Simulation summary

Within r2SCAN with HSE06 band edges + a hydrogenic model with r2SCAN's band mass, the As_i defect in IGZO (R3m) (in the growth that favours it most, with chemical potentials relative to the elements of 0 eV for As) (remark: a lower state may be missing; not checked against measurements) is found to have a formation energy with Fermi level at valence band top (charge 0) of 4.95 eV.
Bis(ethylbenzene)molybdenum adsorbed on non-crystalline SiO2 with 4.1 surface OH groups per square nanometer (1.45 nm² cell) was studied in transition-state theory on r2SCAN+rVV10 (remark: not checked against measurements; one patch of a glass that a learned potential made; the slab has a lower form), where its Arrhenius activation energy of molecular desorption (250 °C) equals 1.10 eV, its log10 of the prefactor of molecular desorption in s⁻¹ (250 °C) equals 18.4, its log10 of the rate constant of molecular desorption in s⁻¹ (150 °C) equals 5.3, its log10 of the rate constant of molecular desorption in s⁻¹ (250 °C) equals 7.8, its log10 of the rate constant of molecular desorption in s⁻¹ (350 °C) equals 9.5 and its log10 of the rate constant of molecular desorption in s⁻¹ (450 °C) equals 10.7.